First-principles data

monoclinic C₂H₄N₂S₂ in #14 by vdW-DF-cx (remark: without LO-TO splitting) → highest optical phonon frequency at Γ 2983 1/cm
Li3Ag2Cu in Amm2, -2% biaxial strain in the (001) plane by hybrid DFT (HSE06) → calculated band gap 0.00 eV
tetragonal tungsten hafnium oxide WHfO₄ in #125 by DFT-PBEsol → E_form -2.51 eV/atom
tetragonal lithium uranium oxide Li₄UO₅ in #87 by N12 → calculated band gap 1.98 eV
NbMnCoPt in Pmmm by PET-OMat-S (machine-learned potential) (remark: without LO-TO splitting) → highest optical phonon frequency at Γ 247 1/cm
HfFeIr6 in Fm-3m by MS1 (remark: not the ground state) → calculated band gap 0.00 eV
trigonal magnesium mercury zinc telluride MgHg₂Zn₃Te₆ in #156 by DFT (LDA) (remark: doubtful: it includes the strain energy of another functional's geometry) → E_form -0.27 eV/atom
trigonal Mo₃Se₄Te₂ in #156, at p = 3 GPa by r²SCANh → calculated band gap 0.97 eV
rhombohedral nickel rhodium fluoride NiRhF₆ in #148, lattice fixed to that of GeRhF₆ by hybrid DFT (HSE06) → total magnetic moment per atom 0.38 μB/atom
orthorhombic C₂N₂Se in #61, lattice fixed to that of C₂N₂S by r²SCAN+D3(BJ) → hole effective mass m_h* harmonically averaged over directions 1.759 m_e
monoclinic aluminum tantalum carbide Al₂TaC₂ in #12, atomic ordering with C2/m symmetry by DFT (r2SCAN) → calculated band gap 0.00 eV
tetragonal Y₃PdAg₂ intermetallic in #123 by DFT-PBEsol → volume 22.2 Å^3/atom
orthorhombic copper tin zinc oxide CuSnZn₂O₄ in #25 by DFT-PBEsol → E_form -1.06 eV/atom
rock-salt CeN, (111) in-plane biaxial strain of -0.5% by DFT (r2SCAN) → ⟨v_F⟩ 2.366 10⁵ m/s, strain energy 0.894 meV/atom, average in-plane stress (tensile positive) -1.426 GPa
trigonal ZrNbCAs in #156 by PET-MAD-S 1.6 (machine-learned potential) → E_form -0.99 eV/atom
rhombohedral sodium terbium oxide NaTbO₂ in #166 by MACE-MPA-0 (machine-learned potential) → softest optical mode frequency at q = 0 (negative if unstable) 118.8 1/cm
orthorhombic TiMo₃ intermetallic in #71 by PBEsol+DMFT → largest local d moment surviving at long times in the paramagnet 0.093 μB, largest instantaneous d-shell magnetic moment 1.755 μB, quasiparticle mass enhancement factor m*/m_b 1.109
orthorhombic silver fluoride AgF₂ in #64, (010) biaxial strain, ε_∥ = +1.5%, ε_⊥ = 0 by HSE06+D3(BJ) → D(E) averaged from about 0.2 eV below to about 0.2 eV above E_F 0.369 states/eV per atom, strain energy 2.588 meV/atom, average in-plane stress (tensile positive) 1.959 GPa
triclinic C₁₅H₁₀Se₂ in #2 by DFT (LDA) → hole effective mass m_h* harmonically averaged over directions 4.767 m_e
rhombohedral titanium chromium boride Ti₃CrB₄ in #166 by vdW-DF3-opt2 → D(E) averaged from about 0.2 eV below to about 0.2 eV above E_F 0.422 states/eV per atom
hexagonal magnesium molybdenum fluoride MgMoF₆ in #194 by DFT-PBEsol → volume 13.6 Å^3/atom
PbCdSn2S4 in Imma by DFT-PBEsol → volume 23.1 Å^3/atom
H8Ni3P2O12 in P21/c by r²SCAN+rVV10 → maximum site-projected spin moment 1.720 μB
rhombohedral Pb₄ZnS₄Se in #160 by DFT-PBEsol → volume 30.7 Å^3/atom